First-principles data

When Mg on the Al site paired with Mg on the Al site (Mg_Al–Mg_Al) in sapphire (Al2O3) (charge -1, spin 1/2, about C1 symmetry, nucleus: O with 4 Al at 1.87 to 2.02 Å, 2.51 Å from the atom with the most spin) is calculated with PBEsol on HSE06 geometries, the isotropic ¹⁷O hyperfine coupling a is -9.16 MHz, the axial ¹⁷O hyperfine coupling b (A∥ = a + 2b) is -21.6 MHz and the net spin on the atom (in its Voronoi cell) is 0.134 electrons.
When interstitial Cu paired with Mg on the Hf site (Cu_i–Mg_Hf) in monoclinic HfO2 (space group P21/c) (charge 0, spin 1/2, about C1 symmetry, nucleus: O with 1 Cu at 1.91 Å, 2 Hf at 2.07 to 2.16 Å and 1 Mg at 2.14 Å, 1.91 Å from the atom with the most spin) is calculated with PBEsol on HSE06 geometries, the isotropic ¹⁷O hyperfine coupling a is -38.0 MHz, the axial ¹⁷O hyperfine coupling b (A∥ = a + 2b) is -17.6 MHz, the quadrupole coupling eQVzz/h of ¹⁷O is -3.87 MHz and the net spin on the atom (in its Voronoi cell) is 0.108 electrons.
We ran DD-PBE0 on HSE06 geometries on Ru on Zr's site in monoclinic ZrO2 (space group P21/c) (charge +1, spin 3/2, about C1 symmetry, nucleus: O with 1 Ru at 1.93 Å and 2 Zr at 2.12 Å, 1.93 Å from the atom with the most spin) and found that its isotropic ¹⁷O hyperfine coupling a is -3.40 MHz, its axial ¹⁷O hyperfine coupling b (A∥ = a + 2b) is -4.34 MHz, its quadrupole coupling eQVzz/h of ¹⁷O is -4.66 MHz and its net spin on the atom (in its Voronoi cell) is 0.096 electrons.